First-principles data

* gaseous NiO, name: nickel monoxide: CCSD(T)//ωB97X-D3(BJ) (remark: a ground state's spin is unsure) EA_adiab 1.42 eV
* Sn on Si's site near the interface of SiO2 on Si3N4, 1.2 Å into the amorphous SiO2 from interface 2, at a site bonded to 1 N + 3 O: TASK (remark: one site in one model; the same calculation in HSE06 missed its lab check) U_eff (q = -1) 0.50 eV
* gaseous Zr(GeH3)Cl3, name: trichloro(germyl)zirconium: CCSD(T)//ωB97X-D3(BJ) (remark: not checked against measurements) IE_v 9.59 eV, adiabatic ionisation energy to the rearranged cation 8.91 eV, electron affinity at the fixed neutral geometry 1.34 eV, EA_adiab 1.80 eV, vertical detachment energy of the anion 2.20 eV
* monoclinic HfO2, tantalum on the hafnium site neighboring a hydrogen interstitial (Ta_{Hf}–H_{i}), spin-polarized, total moment 1 μB at charge state +1 and 0 μB at charge state 0, not the lowest-energy structure but a metastable one at charge state +1: r2SCAN + one-dimensional multiphonon theory with HSE06 coupling (remark: one charge is never the lowest (negative U); one vibration describes it poorly; from an extrapolated curve; other routes probably dominate; such values missed their lab check badly, and real capture can be far faster) electron capture cross section by direct multiphonon emission at 300 K for the defect in charge state +1 1e-16 cm²
* h-BN monolayer (free-standing) with a four-atom hole from one N and its three neighbours, 6 rim atoms each holding one H, plus one Br atom, at the transition state for permeation: HSE06-D3(BJ) on r2SCAN+rVV10 geometries total magnetization 1 Bohr magnetons, calculated E_gap(Γ) for a sheet supercell of 74 atoms 1.67 eV
* Zr at the coincidence interface of Ru(0001) with N-terminated TiN(111), one solute atom per 1.01 nm², matched at 16:13 surface cells, rotated by 13.9°, TiN strained by 0.3% and 0.3%: r2SCAN (remark: not checked against measurements; an idealized interface, with no sites tried inside the TiN) minimum segregation energy over all sites, relative to a substitutional site in bulk Ru (negative if bound) -2.77 eV
* (10-14)-oriented FeCl2 surface, reaction Fe(CH3CN)* + 2 Cl* → Fe vacancy + FeCl2(CH3CN)(g) at a top Fe atom (originally bonded to 5 Cl), cell area 1.50 nm²: RPBE//r2SCAN+rVV10 (remark: not checked against measurements; includes a rearrangement of the surface; its electronic state is in doubt; the vacancy's form may be peculiar to r2SCAN+rVV10) desorption energy of the volatile etch product -0.25 eV
* subsurface nitrogen occupying an interstitial position in Si-terminated tetragonal WSi2(112), N adlayer at 9.7 at./nm² (8 at./cell), most weakly held atom buried at its energetically preferred site 2.15–4.3 Å down, rest of the layer still on the surface: rev-vdW-DF2 (remark: the layer reconstructs the surface, and other reconstructions may be lower) N vib. freq. (fixed host, min. of 3 modes) 395 cm⁻¹, frequency ν of the second stiffest of the three localized N modes with the host held fixed 573 cm⁻¹, vibrational wavenumber of N in the frozen host (highest of its three modes) 683 cm⁻¹
* (101)-oriented alpha-cristobalite SiO2 with a surface concentration of 4.9 NH2/nm2, reaction N-H* + BCl3 → N-BCl2* + HCl (first ligand exchange), simulation cell of area 1.63 nm²: r2SCAN+rVV10 (remark: the surface is metastable, as it has a lower form) ZPE(TS) − ZPE(adsorbed reactants) -0.05 eV, ZPE contribution to the barrier height measured from the separated reactants 0.05 eV, ZPE correction to E_ads (before reaction) 0.10 eV, ZPE correction to the reaction energy from separated reactants to separated products -0.09 eV
* amorphous In-Zn oxide (In:Zn = 1:1), O atom (neighbours In at 2.05 Å (which has 5 O), Zn at 2.16 Å (5 O), In at 2.18 Å (6 O), In at 2.22 Å (6 O)), defect-free, quenched sample 6, 1 eV broadening, energy scale calibrated to ZnO's measured peak: r2SCAN with a full core hole (remark: not checked against measurements; a learned potential made the glass) O K-edge XAS peak cross-section (1st of 4 peaks) 0.96 Mb, O K-edge XAS peak cross-section (peak 2 of 4) 0.81 Mb, photoabsorption cross-section σ at the 3rd of 4 O K-edge peaks 0.58 Mb, O K-edge NEXAFS peak height (absolute cross section, 4th of 4 peaks) 0.39 Mb
* corundum (Al2O3), fluorine on the oxygen site neighboring gallium on the aluminum site (F_{O}–Ga_{Al}), charge 0, spin 1/2, about C1 symmetry, nucleus: Ga with 5 O at 1.93 to 2.25 Å, part of the defect and with the most spin: r2SCAN on HSE06 geometries (remark: this charge is never the stable one) ⁶⁹Ga quadrupolar coupling constant C_Q 16.8 MHz, integrated spin magnetization in the atom's Voronoi volume 0.479 electrons
* reaction Al(EtCp)(CH3)2* → Al(CH3)2* + (EtCp)* on Al/Ni-terminated NiAl(110): optB88-vdW//rev-vdW-DF2 (remark: the same calculation in rev-vdW-DF2 missed its lab check; an adsorbate's ring lies on the surface, and has nearly left its metal; no saddle was found on the path) energy of the highest point on the proposed path relative to the adsorbed reactant 0.00 eV
* first transition state in the aqueous cleavage of the Si-O bond of Si(CH=CH2)(CH3)2-OSiH3 (a cluster model of a silylated oxide or low-k film) by water (helped by H3PO4), 3 further explicit waters, etchant at 1 mol/L, associative path; at this point: Si-O forms and 2 H transfers: ωB97M-V/SMD//B3LYP-D4 Si-O Wiberg bond order (bond to the leaving group) 0.46, IAO atomic charge at the Si centre 1.49 e, partial charge on the leaving oxygen from intrinsic atomic orbital analysis -0.86 e, Wiberg index of the developing Si···O bond 0.20
* a-In–Ga–Zn–O with cation ratio In:Ga:Zn = 2:1:1, O atom (bonded to 2 In, 1 Ga and 1 Zn; 2.89 Å from the defect) at an O vacancy holding one H (charge -1; as H on metal; the missing O was bonded to 3 In and 1 Zn; nearest metals In at 1.8 Å, In at 2.1 Å, Zn at 2.2 Å, In at 2.3 Å and Ga at 3.2 Å): HSE06 on r2SCAN geometries (remark: such values missed their lab check; a learned potential made the glass; it may ionize in a larger cell; metals trap two of the electrons, and in HSE06 such forms are almost never as stable as charge +1) ¹⁷O quadrupole coupling C_Q (eQV_zz/h) 3.16 MHz
* a 6-layer stack of BN in Ab Bc Ab Bc Ca Ab stacking, sites lettered from the bottom, anions in capitals: HSE06 on r2SCAN+rVV10 geometries (remark: not checked against measurements) change in average atomic-site electrostatic potential from layer 1 to layer 2 (numbered from the bottom up) 130.7 mV, change in average atomic-site electrostatic potential from layer 2 to layer 3 (numbered from the bottom up) -109.8 mV, change in average atomic-site electrostatic potential from layer 3 to layer 4 (numbered from the bottom up) 115.6 mV, change in average atomic-site electrostatic potential from layer 4 to layer 5 (numbered from the bottom up) 116.6 mV, change in average atomic-site electrostatic potential from layer 5 to layer 6 (numbered from the bottom up) 90.0 mV
* Ir(111), with a quarter layer of O in fcc hollows (2×2), after adsorbing 7.9 F per nm², reaction F(g) → F(surface), 1.02 nm² cell: rev-vdW-DF2//r2SCAN+rVV10 (remark: r2SCAN+rVV10 missed its lab check; a rebuilt layer, which a real surface needn't reach) integral reaction energy at this coverage, averaged from zero coverage -3.42 eV